Simulation summary

PBE+D3(BJ) run on MoSSe in C2/m, sheet, 2-layer stack (remark: doubtful) finished: electron band mass = 0.74 mₑ
r2SCAN meta-GGA run on Ta6NbC7 in R-3m, point defect Si_C (site 4 of 4), 14.3% Si doping finished: lattice parameter a = 3.149 angstrom, c = 58.77 angstrom, average bond length at the dopant site (6 nearest neighbors) = 2.803 angstrom, per-atom volume change ΔV/V0 = 7.629 %
MACE-MPA-0 (machine-learned potential) run on AlIn2P2As in Cm finished: V/N = 25 Å3/atom
rev-vdW-DF2 run on MoSeTe in P-3m1 finished: computed Eg = 0.4 eV
HSE06@PBE run on t-zirconium(IV) oxide(100) surface, 9.0 Å thin film finished: valence band maximum below the vacuum level = 6.3 eV
DFT (PBEsol) run on Cu (copper) finished: lattice parameter a = 3.568 angstrom, ρ = 9.291 g/cm^3, mean nearest-neighbour (NN) spacing = 2.523 angstrom, avg. distance from Cu to its 12 NNs = 2.523 angstrom; vs experiment: a = 3.61 Å (cubic), density = 8.9 g/cm³ (fcc)
DFT (PBEsol) run on ZnAg3 in P63/mmc, neutral Ag-on-Zn antisite, 24-atom cell, Ag-rich finished: defect formation energy = 0.0 eV
AM05 run on Fe8CN in Fm-3m finished: mean density of states in a window of roughly ±0.4 eV centred on EF = 1.057 states/eV per atom, near-EF spin polarization = -37.99 %, max. atomic spin moment ms = 2.766 μB